Simulation summary

With DFT-PBEsol, we obtain for $\mathrm{Cr_{Rh}}^{0}$ in Cr$_{2}$RhN (space group P$\bar{6}$m2) (36-atom supercell) a mean density of states in a window of roughly ±0.4 eV centred on E$_{F}$ of 0.861 states/eV per atom.
Calculations on Sc$_{9}$NbGe$_{6}$ (space group P$\bar{3}$1m) (well-separated dopants) with DFT (r2SCAN) (remark: doubtful: the average over energy may be far from the value at the Fermi level itself, and can even change the other way) yield a mean density of states in a window of roughly ±0.4 eV centred on E$_{F}$ of 0.626 states/eV per atom.
Calculations on $\mathrm{Zr_{Hf}}$ in Hf$_{2}$V$_{2}$C$_{3}$ (space group C2/m) (on 1 of 10 sublattice sites) with DFT (r2SCAN) yield a mean density of states in a window of roughly ±0.4 eV centred on E$_{F}$ of 0.394 states/eV per atom.
Calculations on Cd substituting for Sb in Sc4BiSb2 (space group I-42d) (1 in 8) with optB88-vdW yield a mean density of states in a window of roughly ±0.4 eV centred on E$_{F}$ of 0.995 states/eV per atom.